| Formula | Symmetry | Functional | V/N [Å³/atom] |
|---|---|---|---|
| HfSn4SSe9 | Cm | HSE06+D3 | 26.3 |